Simulation summary

According to r2SCAN+rVV10, a single Co adatom on Cu(111) under 1.5% of biaxial compression has a distance to the nearest Cu atom (at its lowest site) of 2.37 Å, a height above the clean surface's outermost atom (at its lowest site) of 1.84 Å, a Bader charge (at its lowest site) of 0.23 e, a magnitude of its Hirshfeld spin moment (at its lowest site) of 2.10 μB and an energy in the hcp hollow less that in the fcc hollow of 0.014 eV.